First-principles data

Task: estimate the CCSD(T)//ωB97X-D3(BJ) result for the gas-phase dissociative ionization e⁻ + ZnClI → ZnCl + I⁺ + 2 e⁻ (remark: not checked against measurements).
Answer: 0 K thermochemical limit for the reaction 13.55 eV

Task: estimate the ωB97M-V//ωB97X-D3(BJ) result for the NiCl⁺ + NH2⁻ channel in the electron-impact ion-pair dissociation of gas-phase NiCl(NH2) (remark: not checked against measurements).
Answer: 0 K thermochemical limit for the reaction 11.59 eV

Q: What does B2GP-PLYP-D3(BJ)//ωB97X-D3(BJ) give for gas-phase CF3⁺ formation via e⁻ + Si(CF3)4 → Si(CF3)3 + CF3⁺ + 2e⁻ (remark: not checked against measurements)?
A: The 0 K thermochemical limit for the reaction is 12.53 eV.

Task: estimate the r2SCAN-D4//ωB97X-D3(BJ) result for dissociative electron ionisation of an isolated MoOF3 molecule giving neutral MoF3, O⁺ and 2 outgoing electrons (remark: not checked against measurements).
Answer: 0 K thermochemical limit for the reaction 19.95 eV

Q: What does CCSD(T)//ωB97X-D3(BJ) give for the gas-phase dissociative electron attachment e⁻ + SiH2(tBu) → SiH2⁻ + tBu (remark: not checked against measurements)?
A: The 0 K thermochemical limit for the reaction is 1.30 eV.

Q: What does PBE0-D3(BJ)//ωB97X-D3(BJ) give for the gas-phase dissociative electron attachment e⁻ + Ta(NEt2)3 → Ta(NEt2)2 + NEt2⁻ (remark: not checked against measurements)?
A: The 0 K thermochemical limit for the reaction is 2.94 eV.

Task: estimate the r2SCAN-D4//ωB97X-D3(BJ) result for the gas-phase dissociative ionization e⁻ + SnEt2Cl2 → SnEtCl2 + C2H5⁺ + 2 e⁻ (remark: not checked against measurements).
Answer: 0 K thermochemical limit for the reaction 10.64 eV

Q: What does B2GP-PLYP-D3(BJ)//ωB97X-D3(BJ) give for the gas-phase ion-pair formation e⁻ + ZnEt(nPr) → Zn(nPr)⁺ + C2H5⁻ + e⁻ (remark: not checked against measurements)?
A: The 0 K thermochemical limit for the reaction is 9.88 eV.

Task: estimate the ωB97M-V//ωB97X-D3(BJ) result for the gas-phase dissociative electron attachment e⁻ + GaMePh → GaPh + CH3⁻ (remark: not checked against measurements).
Answer: 0 K thermochemical limit for the reaction 1.31 eV

Q: What does B2GP-PLYP-D3(BJ)//ωB97X-D3(BJ) give for the gas-phase dissociative ionization e⁻ + SiBrI3 → SiBrI2 + I⁺ + 2 e⁻ (remark: not checked against measurements)?
A: The 0 K thermochemical limit for the reaction is 13.11 eV.

Task: estimate the B2GP-PLYP-D3(BJ)//ωB97X-D3(BJ) result for gas-phase dissociative attachment (e + Ru(CO)3(PH3) → PH3 + Ru(CO)3⁻) (remark: not checked against measurements).
Answer: 0 K thermochemical limit for the reaction -0.22 eV

Q: What does r2SCAN-D4//ωB97X-D3(BJ) give for the gas-phase dissociative ionization e⁻ + O2 → O⁺ + O + 2 e⁻ (parent molecule: oxygen) (remark: not checked against measurements)?
A: The 0 K thermochemical limit for the reaction is 19.19 eV.

Task: estimate the r2SCAN-D4//ωB97X-D3(BJ) result for the Cl-loss channel forming FeO⁻ in DEA to gaseous FeOCl (remark: not checked against measurements; a ground state's spin is unsure).
Answer: 0 K thermochemical limit for the reaction 2.65 eV

Q: What does r2SCAN-D4//ωB97X-D3(BJ) give for the gas-phase dissociative electron attachment e⁻ + Fe(acac) → Fe⁻ + acac (acac: acetylacetonato) (remark: not checked against measurements; a ground state's spin is unsure)?
A: The 0 K thermochemical limit for the reaction is 3.34 eV.

Task: estimate the CCSD(T)//ωB97X-D3(BJ) result for the gas-phase dissociative ionization e⁻ + GaMe(OMe) → GaMe + OCH3⁺ (rearranged) + 2 e⁻ (remark: not checked against measurements).
Answer: 0 K thermochemical limit for the reaction 9.49 eV

Q: What does r2SCAN-D4//ωB97X-D3(BJ) give for the gas-phase dissociative electron attachment e⁻ + Si(allyl)(OMe)3 → Si(OMe)3 + allyl⁻ (remark: not checked against measurements)?
A: The 0 K thermochemical limit for the reaction is 2.70 eV.

Task: estimate the r2SCAN-D4//ωB97X-D3(BJ) result for ion-pair production in the gas phase (e + MoHCl → MoCl⁺ + H⁻ + e) (remark: not checked against measurements).
Answer: 0 K thermochemical limit for the reaction 10.07 eV

Task: estimate the r2SCAN-D4//ωB97X-D3(BJ) result for gas-phase SiH3⁺ formation via e⁻ + PH2(SiH3) → PH2 + SiH3⁺ + 2e⁻ (remark: not checked against measurements).
Answer: 0 K thermochemical limit for the reaction 11.16 eV

Q: What does B2GP-PLYP-D3(BJ)//ωB97X-D3(BJ) give for gas-phase dissociative attachment (e + Mo(PF3)2 → PF3 + Mo(PF3)⁻) (remark: not checked against measurements; a ground state's spin is unsure)?
A: The 0 K thermochemical limit for the reaction is 0.94 eV.

Q: What does B2GP-PLYP-D3(BJ)//ωB97X-D3(BJ) give for the gas-phase ion-pair formation e⁻ + GaH2(NMe2) → GaH2⁺ + NMe2⁻ + e⁻ (remark: not checked against measurements)?
A: The 0 K thermochemical limit for the reaction is 10.01 eV.

Task: estimate the ωB97M-V//ωB97X-D3(BJ) result for the gas-phase dissociative ionization e⁻ + Sn(SiMe3)Cl3 → Sn(SiMe3)Cl2⁺ + Cl + 2 e⁻ (remark: not checked against measurements).
Answer: 0 K thermochemical limit for the reaction 10.69 eV

Task: estimate the B2GP-PLYP-D3(BJ)//ωB97X-D3(BJ) result for the gas-phase dissociative electron attachment e⁻ + TiCpMe → TiCp + CH3⁻ (remark: not checked against measurements; a ground state's spin is unsure).
Answer: 0 K thermochemical limit for the reaction 3.00 eV

Q: What does r2SCAN-D4//ωB97X-D3(BJ) give for the gas-phase dissociative electron attachment e⁻ + ReF5 → ReF4 + F⁻ (remark: not checked against measurements)?
A: The 0 K thermochemical limit for the reaction is 0.97 eV.

Task: estimate the PBE0-D3(BJ)//ωB97X-D3(BJ) result for the gas-phase dissociative electron attachment e⁻ + Ni(NMe2) → Ni⁻ + NMe2 (remark: not checked against measurements; the double hybrid and the other functionals disagree).
Answer: 0 K thermochemical limit for the reaction 1.08 eV